Calculated properties

compound, theory, remark, D(E) averaged from about 0.4 eV below to about 0.4 eV above EF [states/eV per atom], spin polarisation in the vicinity of the Fermi level [%]
spinel MnIn₂O₄, DFT (PBEsol), not the ground state; doubtful, 0.039, 75.90